Q: What does r²SCAN, for the best-conducting or the mean polarisation give for SbSr [P63/mmc]?
A: The photon energy for an interband contribution of 1 to the imaginary permittivity (light polarized along the best-conducting direction or polarization-averaged) is 1.86 eV.

Q: What does r²SCAN give for AuInZn [F-43m]?
A: The solar-weighted absorptance of a planar surface is 20 %, the localized surface plasmon resonance quality factor −ε1/ε2 at 633 nm is 1.90, the reflectance at 633 nm is 81 %, the T_vis (daylight, 10 nm thick film) is 35 % and the ΔR between polarizations at 633 nm is 0 points.

Q: What does r²SCAN+rVV10 give for I3SbSr3 [Pm-3m]?
A: The magnetic moment per atom is 0.0 μB/atom.

Task: estimate the r²SCAN+rVV10 result for RbTlSb2Te4 [P2/m].
Answer: enthalpy of formation -0.4 eV per atom

Task: estimate the a learned potential, quasi-harmonic to first order, on a structure that the potential relaxed and DFT didn't result for LaRu6Pd2Ga8 [I4/mmm].
Answer: coefficient of linear thermal expansion parallel to c at 300 K (machine learning force field) 16.5 ppm/°C

Task: estimate the r²SCAN result for FNbO2 [P3m1].
Answer: cell volume per atom 16 Å^3/atom

Q: What does r²SCAN give for ZnPt(CN)4 [Pccm]?
A: The crystallographic density Dx is 3.25 g/cm3, the energy relative to the most stable decomposition products is 225 meV/atom and the E_coh is 5.58 eV per atom.

Task: estimate the r²SCAN result for ScHfAsTe2 [R3m].
Answer: 300 K resistivity of 8-nm-wide square nanowires calculated with the r²SCAN functional 93.7 micro-ohm cm

Task: estimate the PBEsol, at 300 K with vibrations result for HoCuAgIn [P4/nmm].
Answer: mean atomic volume at T = 300 K from the PBEsol functional with lattice vibrations 18.91 Å^3/atom

Q: What does r²SCAN+rVV10 give for ClFSn [Pnma]?
A: The maximum zone-center phonon frequency without the nonanalytic correction is 359 cm⁻¹, the dominant Raman peak position (120–400 cm⁻¹ window) is 224 cm⁻¹, the Raman scattering efficiency of the strongest peak in the 120–400 cm⁻¹ range is 629.6 10⁻⁹ per cm and steradian, the differential Raman cross-section per unit volume summed over all non-LO lines between 120 and 400 cm⁻¹ is 1053.4 10⁻⁹ per cm and steradian and the integrated intensity of the dominant Raman line in the 120 to 400 cm⁻¹ window normalised to the sum over all lines above 50 cm⁻¹ (LO lines excluded) is 44 %.

Q: What does HSE give for Ge2Te3Tl2 [C2]?
A: The calculated bandgap energy is 0.4 eV.

Task: estimate the r²SCAN+rVV10 result for La3Ir2C2Br2 [Immm].
Answer: enthalpy of formation -1.1 eV per atom

Q: What does Boltzmann equation in PET-MAD, on a structure that the potential relaxed and DFT didn't give for La2O2Te [I4/mmm] (temperature: 300)?
A: The directionally averaged lattice contribution to the thermal conductivity at 300 K (MLFF + BTE) is 9.12 W m-1 K-1, the lattice thermal conductivity along the most conductive direction at 300 K from the Boltzmann transport equation with a machine-learned potential is 11.23 W m-1 K-1, the lattice thermal conductivity along the least conductive direction at 300 K (BTE, machine-learned potential) is 4.89 W m-1 K-1, the highest-to-lowest directional ratio of lattice thermal conductivity κl at 300 K obtained by solving the BTE with a machine learning potential (MLP) is 2.30, the directionally averaged lattice thermal conductivity κL of the isotopically pure crystal at 300 K from the phonon BTE with an ML potential is 9.30 W m-1 K-1 and the mean relative phonon linewidth at 300 K (BTE, machine-learning potential) is 1.4 %.

Q: What does r²SCAN give for AgAlSiTe4 [Pc]?
A: The crystallographic density Dx is 5.02 g/cm3, the energy relative to the most stable decomposition products is 17 meV/atom and the E_coh is 3.17 eV per atom.

Task: estimate the LDA result for Re3Tc [P63/mmc].
Answer: crystallographic density Dx 19.20 g/cm3 and N(EF) 0.82 per eV per atom

Task: estimate the r²SCAN result for B4Mn2V [Immm].
Answer: largest atom-resolved magnetic moment 2.28 Bohr magnetons, μ0M 0.93 T, unsigned degree of spin polarisation at EF 20 % and min(E_non-FM) − EFM 60 meV per magnetic atom

Q: What does r²SCAN give for B2BaO6Zr [R-3] (temperature: 300)?
A: The four-phonon scattering fraction for heat-carrying modes at 300 K from the Boltzmann transport equation with r2SCAN is 28 %.

Task: estimate the r²SCAN+rVV10 result for Bi2CaLi2 [I4/mmm].
Answer: enthalpy of formation -0.6 eV per atom

Q: What does r²SCAN+rVV10 give for BeF6Sn [P21/c]?
A: The magnetic moment per atom is 0.0 μB/atom.

Task: estimate the a calculation of effective masses (r²SCAN on HSE06+D3's structure, without spin-orbit coupling) result for PdIBr [Pmn21].
Answer: lowest hole effective mass in any crystal direction 0.82 m_e, hole effective mass in the heaviest direction 3.21 m_e, splitting between the top two valence bands at the VBM 0.75 eV, closest approach in energy of the next band to the lowest conduction band in the vicinity of the CBM 0.00 eV, minimum splitting between the top two valence bands near the VBM 0.00 eV and maximum electron or hole effective mass over all directions (r2SCAN) 6.58 m_e

Q: What does r²SCAN give for RbNa2BN2 [Immm]?
A: The total (electronic + ionic) dielectric constant is 12.

Q: What does r²SCAN+rVV10 give for AsCuNa2 [Cmcm] (remark: without LO-TO splitting)?
A: The highest phonon wavenumber at q = 0 (without LO–TO splitting) is 300 cm⁻¹.

Task: estimate the r²SCAN+U result for NiO3V [P-1].
Answer: magnetic moment per atom 0.0 μB/atom

Q: What does r²SCAN+rVV10 give for C2KNi [P4/mmm]?
A: The enthalpy of formation is 0.5 eV per atom.